- Mg₂Cu in I4/mcm: r2SCAN shear modulus 27.1 GPa, Young's modulus 70.7 GPa, Poisson ratio 0.31, density 3.49 g/cm³, hydrostatic bulk modulus 60.5 GPa, universal anisotropy index 1.9
- BaTi₄Te₈ in R3̄m: r²SCAN+rVV10 formation energy -0.99 eV per atom
- LiCe₂NiS₅ in Cmc2₁: r2SCAN states at the Fermi level 0.77 per eV per atom
- BiSF in P6₃mc: r2SCAN mean Bader basin volume (Bi) 20.9 Å³, mean Bader basin volume (S) 29.7 Å³, mean Bader basin volume (F) 14.7 Å³
- PbUF₇ in P1̄: r²SCAN+rVV10 mean Bader charge (Pb) 1.66 e, mean Bader charge (U) 3.14 e, mean Bader charge (F) -0.69 e
- Li₂SrSnS₄ in I4̄2m: HSE06 calculated least direct gap 3.66 eV, calculated band gap with spin-orbit coupling 3.64 eV, calculated least direct gap with spin-orbit coupling 3.66 eV [expt.: band gap 3.1 eV (tetragonal)]
- BaHf(PO₄)₂ in C2/m: r²SCAN shifted to the HSE06 gap onset of direct absorption at 1 per μm 6.94 eV, calculated onset above band gap 0.12 eV, onset of direct absorption at 10 per μm 7.36 eV, direct absorption at 589 nm 0.00 per μm, efficiency of an ideal solar cell 0.5 μm thick by direct absorption 0.0 %
- Sr₂AgSi in R3m: r²SCAN+rVV10 mean Bader charge (Sr) 0.99 e, mean Bader charge (Ag) -0.84 e, mean Bader charge (Si) -1.15 e
- MnFe₂Sb₂(PO₄)₆ in R3̄: HSE06 calculated least direct gap 4.05 eV, calculated band gap with spin-orbit coupling 3.97 eV
- MnRhAu₂ in P4/mmm: r2SCAN unscreened plasma energy of free electrons 4.79 eV, least unscreened plasma energy over polarisations 4.47 eV, lowest plasmon 21.71 eV, plasmonic quality −ε1/ε2 at 633 nm 0.06, sunlight absorbed by an opaque piece 38 %, daylight through a 10 nm film 17 %
- ordered LaNi₂Sb₁.₅P₀.₅ in P4̄m2: r2SCAN states at the Fermi level per eV per atom of its element (La 5d) 0.31, states at the Fermi level per eV per atom of its element (La 4f) 0.076, states at the Fermi level per eV per atom of its element (Ni 3d) 0.44, states at the Fermi level per eV per atom of its element (Sb 5s) 0.020, states at the Fermi level per eV per atom of its element (Sb 5p) 0.25, states at the Fermi level per eV per atom of its element (P 3p) 0.20
- ZnMnO(AsO₄) in Pnma: r²SCAN+U electrons per atom (filled shells, As 4p) 1.2, band centre from the valence band top (filled shells, As 4p) -6.20 eV, electrons per atom (filled shells, O 2p) 5.1, band centre from the valence band top (filled shells, O 2p) -3.85 eV
- Y₃Al₂Ge₂ in Immm: r2SCAN mean Bader charge (Y) 1.53 e, mean Bader charge (Ge) -2.38 e
- RbK₅Br₆ in C2/m: r²SCAN+rVV10 bulk over shear modulus 1.95, longitudinal sound speed 3.15 km/s, transverse sound speed 1.74 km/s, mean sound speed 1.93 km/s, Debye temperature 175 K, minimum lattice thermal conductivity 0.34 W/(m K)
- Y₃MgCu₃ in Cmcm: r2SCAN width of hyperbolic range 0.00 eV, mean interband ε2 from 800 to 2500 nm 43
- SbTeBr in P3m1: HSE06 calculated least direct gap 1.26 eV, calculated band gap with spin-orbit coupling 0.96 eV, calculated least direct gap with spin-orbit coupling 1.00 eV
- Sr₂(Cl₂)(SeO₄)₂ in C2/m: r2SCAN electron mass (along c) 1.7 m_e, electron mass (along b) 12 m_e, electron mass (normal to the bc plane) 19 m_e
- CN3SO2F3 in P21/c: r²SCAN+rVV10 nearest neighbours (N–N) 1.12 Å, nearest neighbours (C–F) 1.32 Å, nearest neighbours (S–O) 1.42 Å
- La₂Pd₄InSn in P3̄m1: r2SCAN electrons per atom (filled shells, La 5d) 2.0, band centre from the Fermi level (filled shells, La 5d) -2.49 eV, electrons per atom (filled shells, La 4f) 0.2, band centre from the Fermi level (filled shells, La 4f) -2.32 eV, electrons per atom (filled shells, Pd 4d) 9.3, band centre from the Fermi level (filled shells, Pd 4d) -3.16 eV
- K2Tl2MnO6 in C2/m: r2SCAN hole mass (along b) 2.5 m_e, hole mass (at 2° from the normal to the bc plane) 7.0 m_e, hole mass (at 2° from c) 16 m_e
- TiMo₃B₄ in Amm2: r2SCAN elastic constant (C11) 577 GPa, elastic constant (C12) 178 GPa, elastic constant (C13) 166 GPa, elastic constant (C22) 517 GPa, elastic constant (C23) 186 GPa, elastic constant (C33) 550 GPa
- Cs₂Dy₂NpS₆ in C2/m: r²SCAN+rVV10 formation energy -2.10 eV per atom
- C₁₇H₁₇N₃O₂ in P1̄: r²SCAN+rVV10 electrons per atom (filled shells, N 2p) 2.8, band centre from the valence band top (filled shells, N 2p) -5.59 eV
- Sr2CePaN4 in P2/m: r2SCAN site moments (Ce) 0.65 μB
- Mg7Bi3N2 in Cmmm: r²SCAN+rVV10 absorption of a small sphere in water (400 to 700 nm) 7.8 μm²/μm³, absorption of a small sphere in water (700 to 1350 nm) 7.5 μm²/μm³
- La₅ScMg₂ in I4/mmm: r2SCAN mean Bader basin volume (La) 34.2 Å³, mean Bader basin volume (Sc) 32.2 Å³, mean Bader basin volume (Mg) 29.5 Å³
- Li₃PrSb₂ in P3̄m1: r2SCAN nearest neighbours (Li–Sb) 2.76 Å, nearest neighbours (Li–Li) 2.87 Å, nearest neighbours (Pr–Sb) 3.27 Å
- ZnSnTeO₆ in P3̄1c: r²SCAN shifted to the HSE06 gap calculated onset above band gap 0.39 eV, onset of direct absorption at 10 per μm 4.57 eV, direct absorption at 589 nm 0.00 per μm, efficiency of an ideal solar cell 0.5 μm thick by direct absorption 5.3 %
- C₁₀H₁₃N₅O₄ in P2₁: HSE06 calculated band gap 4.73 eV
- CuNiSe₂ in P1̄: r2SCAN electrons per atom (filled shells, Cu 3d) 9.7, band centre from the Fermi level (filled shells, Cu 3d) -2.83 eV, electrons per atom (filled shells, Ni 3d) 8.7, band centre from the Fermi level (filled shells, Ni 3d) -2.30 eV, electrons per atom (filled shells, Se 4p) 4.6, band centre from the Fermi level (filled shells, Se 4p) -3.86 eV
- TiCuAgZn in F4̄3m: r2SCAN unscreened plasma energy of free electrons 4.07 eV, lowest plasmon 12.86 eV, plasmonic quality −ε1/ε2 at 633 nm 0.04, sunlight absorbed by an opaque piece 48 %, daylight through a 10 nm film 37 %, mean interband ε2 from 800 to 2500 nm 29
- BaPb(CO₃)₂ in C2/c: r2SCAN electrons per atom (filled shells, C 2p) 1.4, band centre from the valence band top (filled shells, C 2p) -5.78 eV, electrons per atom (filled shells, O 2p) 4.8, band centre from the valence band top (filled shells, O 2p) -2.97 eV